Formula, Space group, System, Theory, Energy of Ni²⁺'s ³T2 band [eV], Energy of Ni²⁺'s ³T1(F) band [eV], Energy of Ni²⁺'s ³T1(P) band [eV]
Zn5Ti4Ta2O18, R-3, "ion: Ni2+, site: Zn", NEVPT2, 0.95, 1.61, 3.23
Ra2ZnTeO6, R-3m, -, NEVPT2, 0.94, 1.60, 3.21
Ta2ZnO6, P321, -, NEVPT2, 0.74, 1.28, 2.99
TiMgTeO6, P312, -, NEVPT2, 0.71, 1.23, 2.95
MgSO4, Pnma, "ion: Ni2+, site: Mg", NEVPT2, 0.75, 1.38, 3.07
Ti3Zn2O8, R-3m, -, NEVPT2, 1.34, 2.22, 3.76
PtZnTeO6, P312, -, NEVPT2, 0.77, 1.32, 3.02